Calculated properties

Formula  Case  Method  Remark  EB, positive when bound, relative to interstitial H 4.9 Å deep in amorphous In2O3, EF = E_VBM of amorphous In2O3 [eV]  Energy to release H to an interstitial site 4.9 Å into amorphous In2O3, Fermi level at the CBM of amorphous In2O3 [eV]
an O vacancy with added H near the interface of amorphous HfO2 on amorphous In2O3  0.6 Å into the amorphous In2O3 from interface 1  HSE06  one site in one model; a lower structure may be missing; the passivant doesn't stay bonded at the defect; includes a wider rearrangement of the stack; not checked against measurements  0.50  0.50